{"formula": "Hf4NbIn3", "sg": "P4/mmm", "xc": "DFT-r2SCAN", "average Bader volume per Hf atom [Å³]": 18.5, "average Bader volume per Nb atom [Å³]": 20.4, "average Bader volume per In atom [Å³]": 25.3}
{"formula": "Rb2U3O8(SeO3)2", "sg": "P-1", "xc": "DFT-r2SCAN", "average Bader volume per Rb atom [Å³]": 27.1, "average Bader volume per U atom [Å³]": 14.4, "average Bader volume per Se atom [Å³]": 18.5, "average Bader volume per O atom [Å³]": 16.6}
{"formula": "orthorhombic Mg₁₄CrAl intermetallic", "sg": "Amm2", "xc": "DFT-r2SCAN", "average Bader volume per Mg atom [Å³]": 13.0, "average Bader volume per Cr atom [Å³]": 50.1, "average Bader volume per Al atom [Å³]": 52.7}
{"formula": "hexagonal LaMgZn intermetallic", "sg": "P-6m2", "xc": "DFT-r2SCAN", "average Bader volume per La atom [Å³]": 27.4, "average Bader volume per Mg atom [Å³]": 14.1, "average Bader volume per Zn atom [Å³]": 34.2}
{"formula": "orthorhombic Y₄Ru₃Rh intermetallic", "sg": "Pmmm", "xc": "DFT-r2SCAN", "average Bader volume per Y atom [Å³]": 14.3, "average Bader volume per Ru atom [Å³]": 24.9, "average Bader volume per Rh atom [Å³]": 24.8}
{"formula": "hexagonal Y₄GaC₂S", "sg": "P-6m2", "xc": "DFT-r2SCAN", "average Bader volume per Y atom [Å³]": 15.2, "average Bader volume per Ga atom [Å³]": 35.2, "average Bader volume per C atom [Å³]": 20.6, "average Bader volume per S atom [Å³]": 26.4}
{"formula": "tetragonal strontium rhenium oxide (Sr₁₁Re₄O₂₄)", "sg": "I4₁/a", "xc": "DFT-r2SCAN", "average Bader volume per Sr atom [Å³]": 16.2, "average Bader volume per Re atom [Å³]": 8.9, "average Bader volume per O atom [Å³]": 14.0}
{"formula": "Rb3MnH8", "sg": "P63mc", "xc": "DFT-r2SCAN", "average Bader volume per Rb atom [Å³]": 28.7, "average Bader volume per Mn atom [Å³]": 10.7, "average Bader volume per H atom [Å³]": 11.5}
{"formula": "cubic ScHfNi₂ intermetallic", "sg": "Fm-3m", "xc": "DFT-r2SCAN", "average Bader volume per Sc atom [Å³]": 10.4, "average Bader volume per Hf atom [Å³]": 14.8, "average Bader volume per Ni atom [Å³]": 18.8}
{"formula": "orthorhombic titanium rhodium carbide (Ti₃RhC)", "sg": "Cmcm", "xc": "DFT-r2SCAN", "average Bader volume per Ti atom [Å³]": 10.4, "average Bader volume per Rh atom [Å³]": 24.5, "average Bader volume per C atom [Å³]": 13.2}
{"formula": "tetragonal CrZn₂Ga intermetallic", "sg": "P4/mmm", "xc": "DFT-r2SCAN", "average Bader volume per Cr atom [Å³]": 12.4, "average Bader volume per Zn atom [Å³]": 14.3, "average Bader volume per Ga atom [Å³]": 16.3}
{"formula": "cubic iron iridium germanide (Fe₂IrGe)", "sg": "F-43m", "xc": "DFT-r2SCAN", "average Bader volume per Fe atom [Å³]": 10.4, "average Bader volume per Ir atom [Å³]": 18.2, "average Bader volume per Ge atom [Å³]": 12.6}